Compound  Case  Functional  Remark  Log10 of the forward rate constant in s⁻¹ (200 °C)  Log10 of the forward rate constant in s⁻¹ (300 °C)  Log10 of the forward rate constant in s⁻¹ (400 °C)
reaction Rh(MeCp)(chd)* → Rh(MeCp)* + chd* on Rh(211) precovered with 1.7 (MeCp) per nm²  1.78 nm² cell, chd: 1,3-cyclohexadiene  harmonic transition-state theory on RPBE//rev-vdW-DF2  an adsorbed state may be short-lived; the layer has a lower arrangement that the search missed; DFT didn't follow the whole path; may be too fast, as any rise to the separated fragments isn't counted; the reactant is unbound in this method, so this means little  -10.6  -6.5  -3.7
MoO2F2* → MoOF2* + O* on Mo(110) precovered with 10.7 NH/nm²  1.12 nm² surface supercell  harmonic transition-state theory on RPBE//rev-vdW-DF2  the layer rearranges into a higher form than its reference, and a lower one may exist; the barrier may be too high, as the path starts above the reactants' lowest state; the saddle has no imaginary mode on a rigid slab; the saddle is mainly another motion than the bond's breaking; may be too fast, as any rise to the separated fragments isn't counted  5.1  6.4  7.3